dissociation of adsorbed CH3C(CH3)CH3 into adsorbed CH3C(CH2)CH3 and H on Mo/N-terminated β-Mo2N(001) | harmonic transition-state theory on r2SCAN+rVV10//rev-vdW-DF2 (remark: the same calculation in rev-vdW-DF2 missed its lab check on barriers) | log10 of the forward rate constant in s⁻¹ (200 °C) 9.8 | log10 of the forward rate constant in s⁻¹ (300 °C) 10.4 | log10 of the forward rate constant in s⁻¹ (400 °C) 10.9 | log10 of the backward rate constant in s⁻¹ (300 °C, per site at unit coverages) 5.8
amorphous In-Ga-Zn oxide (In:Ga:Zn = 10:1:1), O atom (bonded to 4 In; 3.25 Å from the defect) at an O vacancy holding two H (charge 0; as two H on metals; the missing O was bonded to 2 In, 1 Ga and 1 Zn; nearest metals Ga at 2.2 Å, Zn at 2.2 Å, In at 2.2 Å, In at 2.3 Å and In at 3.6 Å) | LAK on r2SCAN geometries (remark: such values missed their lab check; a learned potential made the glass) | quadrupole coupling C_Q of ¹⁷O -3.09 MHz
a shorted capacitor of polar (Pca21) Hf0.5Zr0.5O2 (001) between Mo(110) electrodes, 8 cation planes thick, ordered alloy, at +1% biaxial strain, bcc Mo strained to fit the film, abrupt single-domain model, polarization counted from cubic fluorite | PBEsol with a finer k-mesh on r2SCAN+rVV10 geometries (remark: the same calculation in r2SCAN+rVV10 missed its lab check; includes any change in the interface's bonding) | change in the electron barrier on polarization switching (pointing away from the electrode minus toward it) 0.33 eV
C atom at an interstitial site inside a suspended 1T-SnS2 monolayer | hybrid DFT (HSE06) (remark: the same atoms are lower as another defect; such sites, shapes and spins missed their lab check) | net spin moment (charge 0) 0.0 μB | distance from the C atom to its nearest neighbour, S (charge 0) 1.75 Å | Bader charge of the C atom (charge 0) -0.79 e | net spin moment (charge -1) 1 μB | distance from the C atom to its nearest neighbour, S (charge -1) 1.75 Å | Bader charge of the C atom (charge -1) -0.79 e